Task: estimate the GGA-PBEsol result for InGa2AlSb4 (I-4) (remark: doubtful: the gap is so narrow that the bands may be inverted).
Answer: effective mass of electrons 0.02 m_0